Simulation summary

According to HSE06 on r²SCAN geometries, a Zn atom (bonded to 4 O at 1.91 to 2.11 Å) in melt-quenched amorphous InGaZnO4 (quench rate 270 K/ps) (defect-free, quenched sample 4) (remark: such values missed their lab check; a learned potential made the glass) has a C_Q(⁶⁷Zn) of -26.8 MHz.
According to transition-state theory on r²SCAN+rVV10, the reaction [C6H17N2Si]* + Mo(C6H6)2 → [C6H17N2Si]Mo(C6H6)* + C6H6 at a full inhibitor layer of bis(dimethylamino)dimethylsilane (bound by SiMe2(NMe2)2 → SiC6H17N2* + ½ H2; 2.0 per nm²) on bare molybdenum(110) (1.54 nm² cell, gas at 10 Pa) (remark: not checked against measurements; a spectator ligand has slipped on or left its metal; from a constrained structure, not a true saddle; with estimated vibrations) has a log10 of the attempt frequency for reaction from the adsorbed state in s⁻¹ at 250 °C of 11.8 and a base-10 logarithm of the unimolecular rate constant from the adsorbed state in s⁻¹ at 250 °C of -11.0.
At the rev-vdW-DF2 level, the reaction CH3N(CH3)CH2C(CH2)O* + O* → CH3N(CH2)CH2C(CH2)O* + OH* on Cu(111) shows a breaking C-H bond distance at the TS of 1.44 angstrom, a TS H···O distance (bond formation) of 1.22 angstrom, a TS imaginary mode frequency with a frozen slab (absolute value) of 1413 cm⁻¹, a q_Bader(ads) at the TS of -1.42 e and a zero-point energy correction to the forward activation energy of -0.16 eV.
According to HISS, O_i near the Al2O3/GaN(0001) interface (3.1 Å into the amorphous Al2O3 from interface 1, the Ga face, (0001), of GaN against Al2O3, bonded to 2 Al + 1 O at charge 0, bonded to 3 Al at charge -2) (remark: one site in one model; the same calculation in HSE06 missed its lab check) has a trap energy E_T − E_V for the 0/-2 transition, with respect to the GaN valence band of 1.40 eV.
At the B2GP-PLYP-D3(BJ)//ωB97X-D3(BJ) level, the gas-phase dissociation ZnEt(NiPr2) → ZnEt + NiPr2 (remark: not checked against measurements) shows a bond dissociation energy D_0 of 3.09 eV.
According to a collision-limit estimate on CCSD(T)//PBE0-D3(BJ), the gas-phase reaction SnH2(OH2) → SnH2 + H2O (remark: not checked against measurements) has a log10 of an upper bound on the high-pressure rate constant in s⁻¹ at 200 °C of 11.1, a log10 of an upper bound on the high-pressure rate constant in s⁻¹ at 300 °C of 11.9 and a log10 of an upper bound on the high-pressure rate constant in s⁻¹ at 400 °C of 12.5.
According to r²SCAN+rVV10, a vacuum-separated ZrO2 (101) slab containing 8 cation planes and constructed from the non-centrosymmetric orthorhombic structure (space group Pca2_1) (polar axis c, with 1 × (O replaced by N on the positive face and H⁺ added on the negative face) per 37 Å² cell) (remark: not checked against measurements) has an effective coordination number (ECN) in cation layer 1, counting from the positively polarised face of 5.2, an effective coordination number (ECN) in cation layer 2, counting from the positively polarised face of 6.4, an effective coordination number (ECN) in cation layer 3, counting from the positively polarised face of 6.8, an effective coordination number (ECN) in cation layer 4, counting from the positively polarised face of 6.8, an effective coordination number (ECN) in cation layer 5, counting from the positively polarised face of 6.7 and an effective coordination number (ECN) in cation layer 6, counting from the positively polarised face of 6.7.
According to TASK, interstitial O near the interface of amorphous HfO2 on amorphous In3GaZn2O8 (5.8 Å into the amorphous In3GaZn2O8 from interface 2, bonded to 1 O at charge +2, bonded to 1 Ga + 2 In + 1 Zn at charge -2) (remark: one site in one model; the glass itself may hold the carrier; the defect moves or rebonds away from this site; not converged with the cell's size; the same calculation in HSE06 missed its lab check) has an E_t − E_v (0/-2), a-In3GaZn2O8 of 0.72 eV.
At the r²SCAN+rVV10 level, a tetragonal P4mm KNbO3(001) slab between two TiC(001) contacts held at the same potential (16 cation planes thick, ending in NbO2 below and KO above, rock-salt TiC strained to fit the film, abrupt single-domain model) (remark: not checked against measurements; the electrode is strained by up to 8.1%) shows an energy per unit area for upward polarization relative to downward of 0.01 J/m^2.
At the scalar-relativistic ωB97M-V level, an isolated pair of neutral Cd and Os atoms (lowest electronic state found, spin-unrestricted) (remark: unlike r2SCAN's) shows a net number of unpaired electrons at 2 Å of 2.
According to HSE06 (partly with r²SCAN force constants) + T-matrix and Boltzmann transport, a Sb substitutional in Si-I (charge +1, no free-carrier scattering, 1e20 defects/cm³) (remark: the same calculation in r2SCAN missed its lab check on dopants that give free carriers) has a LTC at 300 K with the defect modelled solely by its mass difference ΔM of 79.0 W/mK and a phonon thermal conductivity at 300 K with defect-induced force-constant changes but no mass difference of 161 W/mK.
At the r²SCAN+rVV10 level, a short-circuited Mo(110)/wurtzite AlN(0001)/Mo(110) capacitor (8 cation planes thick, bcc Mo strained to fit the film, abrupt single-domain model) (remark: not checked against measurements) shows an out-of-plane electric field in the film (negative when opposite to the polarization) of 3.6 MV/cm.
According to transition-state theory on PBEsol with r²SCAN+rVV10's prefactor, isolated Ir(ads) on biaxially strained W(110) (ε = −3%, compressive) (remark: not checked against measurements) has a hop frequency per pathway in the easiest direction at 25 °C of 8.9e-05 s⁻¹, a hop frequency per pathway in the easiest direction at 100 °C of 0.16 s⁻¹, a hop frequency per pathway in the easiest direction at 250 °C of 800 s⁻¹ and a hop frequency per pathway in the easiest direction at 400 °C of 91000 s⁻¹.
According to r²SCAN+rVV10, SiH2 adsorbate on the clean (111) surface of iridium (coverage 0.98 per nm², reacted: split into SiH (on Ir) and H (on Ir), 1 Si-H bond opened) has a shortest Si-Ir bond length between adsorbate and surface of 2.30 angstrom and a shortest H-Ir bond length between adsorbate and surface of 1.59 angstrom.
At the DD-PBE0 level, oxygen vacancy in amorphous indium–zinc oxide (In:Zn atomic ratio 1:1) (mean over samples) (remark: a learned potential made the glass; not checked against measurements; some of its traps are shallow in r2SCAN, and may ionise in a larger cell) shows an E_C − ε(+2/0) with each charge state at its lowest-energy site of -0.08 eV.
According to r²SCAN on r²SCAN+rVV10 geometries, the reaction Al-O + H2O → Al-OH + H-O of one molecule with one Al-O bond in amorphous Al2O3 (lowest found in a search over such bonds) (remark: the same calculation in r2SCAN+rVV10 missed its lab check on reaction energies; a learned potential made the glass; the search is unsure in glasses with a metal; the attacked bond doesn't fully break; includes a lasting rearrangement of the glass) has a product-state energy with the free molecule plus empty glass as the zero of energy (negative = more stable) of -0.78 eV.
According to scalar-relativistic r²SCAN, the isolated neutral Cl–Y diatomic system (lowest electronic state found, classical scattering by the repulsive part of the potential, Cl striking Y at rest, by laboratory energy) (remark: not checked against measurements) has a nuclear stopping cross section at 140 eV of 237 eV Å², a nuclear stopping cross section at 420 eV of 421 eV Å², a nuclear stopping cross section at 1399 eV of 675 eV Å² and a nuclear stopping cross section at 4196 eV of 971 eV Å².
According to r²SCAN, an O atom (bonded to 2 In and 2 Zn; 3.01 Å from the defect) at an O vacancy (charge +2; the missing O was bonded to 1 In, 1 Ga and 2 Zn; nearest metals Zn at 2.1 Å, Zn at 2.2 Å, In at 2.4 Å, Ga at 2.5 Å and In at 3.0 Å) in a-In–Ga–Zn–O with cation ratio In:Ga:Zn = 2:1:3 (remark: not checked against measurements; a learned potential made the glass; without the cell's charged background, about 0.2 eV higher per unit of positive charge; with the core hole its sign may differ) has an O 1s XPS binding energy shift (initial-state approximation) referenced to the mean of all O sites in the defect-free film of 0.06 eV and an initial-state O 1s core-level binding energy shift relative to the same atom in the defect-free structure of 0.38 eV.
At the rev-vdW-DF2 level, the loss of one H atom from adsorbed CH3CH(CH3)NCCH2 to the Ni/Si-terminated NiSi(111) surface, leaving CH3C(CH3)NCCH2* and H* (remark: this method missed its lab check) shows a reaction barrier measured from the adsorbed reactant of 1.03 eV and a transition-state energy referenced to the vapor-phase reactant of -1.65 eV.
According to RPBE//rev-vdW-DF2, the reaction CH3NC(CH3)NCH2* → CH3NC(CH3)NCH* + H* on Ru(10-15) (remark: not checked against measurements) has an energy of reaction with all species adsorbed separately of 0.41 eV.
According to r²SCAN, an O vacancy occupied by a single H atom in amorphous In-Ga-Zn-O (In:Ga:Zn = 1:1:2) (charge -1, with H bonded to Ga at 1.67 Å, Zn at 1.71 Å, and 2.75 Å from the nearest O) (remark: a learned potential made the glass; this method's wavenumbers just missed their lab check) has a highest harmonic vibrational frequency of H of 1673 cm⁻¹ and a Bader charge of H of -0.46 e.
According to G0W0 from r²SCAN + r²SCAN relaxation energies, Ni on the Cu site in Cu2O (Pn-3m) (remark: spin-orbit coupling matters here, and is left out; less sure for a partly filled d or f shell; a doubtful quasiparticle; not converged with the cell's size; not checked against measurements) has a charge-state transition level (0/-) referenced to the VBM of 1.40 eV.
At the ωB97M-V//ωB97X-D3(BJ) level, the reactant complex of the gas-phase ligand exchange SiH3N(CH3)2 + Al(C2H5)3 → SiH3CH2CH3 + Al(N(CH3)2)(C2H5)2 (singlet) (remark: not checked against measurements) shows an enthalpy relative to the separated reactants at 298 K of -95.8 kJ/mol.
According to r²SCAN, Ir_i in amorphous Ta50N32O18 (relaxed from the largest voids, mean over sites) (remark: not checked against measurements; a learned potential made the glass; the glass settled further at some sites) has a solution energy with respect to elemental bulk Ir of 0.65 eV.